With r²SCAN+D3(BJ), we obtain for Cs2PdSe2 (Pbam) a volume of 32.0 Å³ per atom.
Calculations on Cs2KMoBrCl5 (I4mm) with r2SCAN yield a volume of 32.6 Å³ per atom.
With PBEsol, we obtain for Rh6Al6SiGe2 (R-3) a volume of 15.0 Å³ per atom.
Calculations on Sc10SbAs7Se2 (Pm) with HSE06 yield a volume of 20.8 Å³ per atom.